First-principles data

formula & space group & system & method & calculated energy gap [eV] \\
\hline
Li$_2$TlAsI$_6$ & R$\bar{3}$ & uniaxial strain ∥ [0001]: +1% & GW (G0W0@PBE) & 2.95 \\